GGA-PBE run on hexagonal ordered Sn1.5Ge1.5N4 (P-6) finished: C13 = 39.55 GPa, C33 = 267.9 GPa, C44 = 45.23 GPa
Stillinger-Weber (force field) run on Cd6S5Te (P1) finished: volume = 26 Å3/atom
GGA-PBEsol run on cubic Mo4GaS8, (001)-oriented surface, 4.8 Å thick layer finished: avg. NN distance rNN = 2.300 Å, slab thickness between the outermost nuclei = 2.803 Å, smallest interatomic separation = 2.294 Å
GGA-PBEsol run on CoPd, (001) film, approx. thickness: 9 Å, orientation: {311} (parent cubic basis), substitution: Ir for outermost Pd finished: magnetization M = 1.1 μ_B/atom
GGA-PBEsol run on akdalaite (HAl5O8), neutral missing O atom (VO) (site 2 of 4), 28-atom supercell, referenced to the pure elements (remark: doubtful: it includes the strain energy of another functional's geometry) finished: energy of formation = 6.6 eV
MACE-MPA-0 (machine-learned potential) run on ZnS (Imm2), neutral Zn vacancy, under +0.75% of biaxial strain in the (110) plane, 32-atom cell, Zn-rich finished: energy of formation = 3.6 eV
PBE0 run on monoclinic Ga2AlAsSb2 (Cm) finished: calculated largest eigenvalue gap in the neighborhood of the Fermi level = 1.592 eV, calculated HOMO-LUMO energy gap ΔEHL = 1.592 eV
GGA-PBE run on orthorhombic ordered W0.75Mo0.25Se2 (Pmm2), S incorporated on the Se sublattice (SSe) (site 3 of 4), on 1 of 16 sublattice sites (remark: doubtful: it includes the strain energy of another functional's geometry) finished: energy of substitution = -0.5 eV
rVV10 run on trigonal ordered WTaS1.5Te2.5 (P3m1) finished: volume = 24 Å3/atom
PET-MAD-S 1.6 (machine-learned potential) run on tetragonal Th2Al (I4/mcm) finished: compression modulus = 56 GPa
r²SCAN run on δ3-molybdenum mononitride, O incorporated on the N sublattice (ON) (site 2 of 2), on 1 of 16 sublattice sites finished: energy of substitution = -1.3 eV
vdW-DF-cx run on hexagonal Ni4InSb (P-6m2), (11-20)-oriented surface, 8.4 Å thick layer (remark: doubtful: it includes the strain energy of another functional's geometry) finished: surface energy σ = 1.4 J/m2
GGA-PBEsol run on cubic elemental ruthenium (Fm-3m) finished: unit-cell edge length a = 3.767 Å
r²SCAN run on RhCo (P-6m2), Ni substituting for Co, 1 in 18 (remark: doubtful: it includes the strain energy of another functional's geometry) finished: energy of substitution = 0.0 eV
rev-vdW-DF2 run on monoclinic CdSnI3Br (Cm) finished: avg. distance from Br to its 3 NNs = 2.934 Å, avg. distance from I to its 3 NNs = 3.103 Å
GGA-PBEsol run on tetragonal Rb2CdI4 (I4/mmm) finished: volumetric mass density = 4.229 g/cc, avg. NN distance rNN = 3.121 Å, unit-cell edge length a = 5.897 Å, cell parameter along the c axis = 17.86 Å, average nearest-neighbor distance for iodine atoms = 2.930 Å